Calculated properties

Formula, Space group, System, Functional, Remark, ²⁹Si isotropic hf coupling (Axx + Ayy + Azz)/3 [MHz], b(²⁹Si) (A∥ = a + 2b) [MHz]
diamond cubic elemental silicon, -, "zirconium interstitial, charge +2, spin 1, about C3v symmetry, nucleus: Si with 4 Si at 2.35 to 2.36 Å, 4.54 Å from the atom with the most spin, mean of 6 alike", DD-PBE0 on HSE06 geometries, the isotropic part lacks core polarization, -8.43, -0.20
low quartz (silicon dioxide), -, "carbon–nitrogen complex (C_O–N_O), charge 0, spin 1/2, about C1 symmetry, nucleus: Si with 3 O at 1.62 to 1.64 Å and 1 C at 1.87 Å, 1.87 Å from the atom with the most spin", DD-PBE0 on HSE06 geometries, the isotropic part lacks core polarization, 38.2, -3.25
4H-carborundum, #186, "aluminum–vacancy complex (Al_Si–V_C), 4H polytype, charge 0, spin 1/2, on the hexagonal site of C and the quasi-cubic site of Si, about Cs symmetry, nucleus: Si with 4 C at 1.88 to 1.89 Å, 6.27 Å from the atom with the most spin, mean of 2 alike", DD-PBE0 on HSE06 geometries, the isotropic part lacks core polarization, -15.6, -1.12
β-Si3N4, P63/m, "Cr on Si's site, charge -2, spin 2, about Cs symmetry, nucleus: Si with 4 N at 1.66 to 1.75 Å, 3.11 Å from the atom with the most spin, mean of 2 alike", r2SCAN on HSE06 geometries, the isotropic part lacks core polarization, -10.1, -0.62
sinoite (disilicon dinitride oxide), -, "hydrogen interstitial, charge 0, spin 1/2, about Cs symmetry, nucleus: Si with 1 O at 1.62 Å and 3 N at 1.72 to 1.73 Å, 3.32 Å from the atom with the most spin, mean of 2 alike", DD-PBE0 on HSE06 geometries, this charge is never the stable one; the isotropic part lacks core polarization, 0.89, -0.38